When SrEuAu4Sn4 (P4mm) is calculated with DFT-PBEsol (remark: doubtful: the k-mesh, or the interpolation on it, may be too coarse), the N(E) within ~0.2 eV of E_F is 0.902 states/eV per atom. We ran PET-OMAD-S (machine-learned potential) on Al4NP2As (Pm) (keeping the Ga4NP2As lattice) and found that its polycrystalline shear modulus in the Voigt-Reuss-Hill approximation is 48.60 GPa, its aggregate Young's modulus Y (VRH) is 123.1 GPa, its Poisson's ratio from the Hill-averaged bulk and shear moduli is 0.267, its longitudinal acoustic velocity (polycrystalline average) is 7.184 km/s, its aggregate shear-wave velocity V_S is 4.052 km/s and its Debye temperature derived from elastic moduli is 510.6 K. We ran rev-vdW-DF2 on AlB4Sb3P2 (Fmm2) and found that its N(E) within ~0.2 eV of E_F is 0.287 states/eV per atom. When PbHg4S3Se2 (C2/m) is calculated with DFT-PBEsol, the N(E) within ~0.2 eV of E_F is 0.185 states/eV per atom. We ran DFT-HSE06 on InAl3PAs3 (Pmm2) and found that its calculated direct band gap is 1.988 eV. When Cr2OTeCl2 (Pmmn) (pressurized to 1 GPa) is calculated with rVV10, the N(E) within ~0.4 eV of E_F is 0.486 states/eV per atom, the electron spin polarization in an energy window around E_F is 85.36 % and the maximum spin magnetic moment on a single atom is 2.972 Bohr magnetons. When PtTi4Al5 (P4/m) (uniaxial strain ∥ [001]: +2.4%) is calculated with vdW-DF-C09, the N(E) within ~0.2 eV of E_F is 0.601 states/eV per atom. We ran DFT-r2SCAN on Zn3InGaSe6 (R3) and found that its formation energy from the elements is -0.8 eV atom⁻¹. When TiNb15 (Pm-3m) is calculated with DFT-PBEsol, the lowest optical-branch frequency at the BZ center (negative for an imaginary mode) is 103.4 cm^-1. We ran DFT-PBEsol on KUCuS3 (Cmcm) (ε = +1.5% along [001], all other strain components zero) and found that its mean nearest-neighbour (NN) spacing is 2.509 Å, its shortest center-to-vertex distance in the Cu coordination polyhedron is 2.284 Å and its longest Cu–X distance (X = first-shell neighbor) is 2.337 Å. We ran TPSS on TaNbCN (R-3m) (+2.4% uniaxial strain along [0001]) and found that its N(E) within ~0.2 eV of E_F is 0.282 states/eV per atom. When Sr2Ni4Si3 (I-4m2) is calculated with DFT-PBEsol, the volume per atom is 17 A^3/atom.